First-principles data

amorphous ternary oxide containing gallium and zinc in a mole ratio of 5 to 1, O atom (bonded to 2 Ga and 1 Zn; 2.84 Å from the defect) at an O vacancy (charge +2; the missing O was bonded to 2 Ga and 1 Zn; nearest metals Zn at 2.2 Å, Ga at 2.4 Å, Ga at 2.9 Å, Zn at 3.3 Å and Ga at 3.3 Å) / HSE06 on r2SCAN geometries (remark: such values missed their lab check; a learned potential made the glass; includes a lasting rearrangement of the glass) / ¹⁷O quadrupolar coupling constant C_Q 6.60 MHz